DFT results

Q: What does PBEsol (partly with r²SCAN force constants) + T-matrix and Boltzmann transport give for P on O's site in alpha-Al2O3 (space group R-3c) (neutral, 1 unpaired electron, 1e20 defects/cm³, averaged over directions) (remark: the same calculation in r2SCAN missed its lab check; leaves out scattering by the defect's spin or reorientation)?
A: The relative reduction in κph (300 K) is 25 % and the thermal resistivity increment ΔW (300 K) is 9.0 m K/kW.

Task: estimate the HSE06 (partly with r²SCAN force constants) + T-matrix and Boltzmann transport result for a Fe interstitial defect (Fe_i) in 4H-SiC (4H phase, 1 × 10^20 cm^-3 of defects with charge +2, ignoring scattering by free carriers, mean over crystal directions) (remark: the same calculation in r2SCAN missed its lab check on dopants that give free carriers; the defect's scattering is probably a little low).
Answer: relative reduction in κph (300 K) 51 % and thermal resistivity increment ΔW (300 K) 2.2 m K/kW

Task: estimate the PBEsol (partly with r²SCAN force constants) + T-matrix and Boltzmann transport result for a Ti interstitial defect (Ti_i) in diamond (C) (neutral point defects, number density 1·10²⁰ cm⁻³) (remark: the same calculation in r2SCAN missed its lab check; from a small supercell, whose images affect the defect strongly).
Answer: relative reduction in κph (300 K) 78 % and thermal resistivity increment ΔW (300 K) 1.6 m K/kW

Task: estimate the PBEsol (partly with r²SCAN force constants) + T-matrix and Boltzmann transport result for Fe at the In position (Fe_In) in rhombohedral ZnInGaO4 (space group R3m, #160) (ordered approximant, 1e20 defects/cc, each with charge +2 and 3 unpaired e⁻, excl. free-carrier scattering, directional avg.) (remark: the same calculation in r2SCAN missed its lab check on dopants that give free carriers; the defect's scattering is probably a little low; leaves out scattering by the defect's spin or reorientation; the change in the bonds probably reaches beyond the atoms calculated; the real, disordered material conducts heat much less well; probably a little high, from the phonon mesh).
Answer: relative reduction in κph (300 K) 21 % and thermal resistivity increment ΔW (300 K) 12 m K/kW